Calculated properties

## monoclinic hafnium dioxide (No. 14), Mg–Sr complex (Mg_{Hf}–Sr_{Hf})
hybrid DFT (HSE06) results
remark: Mg_Hf–Sr_Hf(-4) may not be converged
E_bind (energy released on pairing) for Mg_{Hf}^2- + Sr_{Hf}^2- → (Mg_{Hf}-Sr_{Hf})^4-: -0.62 eV